compound & space group & method & remark & near-Fermi-level density of states (DOS, window half-width ≈ 0.4 eV) [states/eV per atom] \\
\hline
L12 Au$_{3}$Pd & Pm$\bar{3}$m & r2SCAN+rVV10 & doubtful & 0.304 \\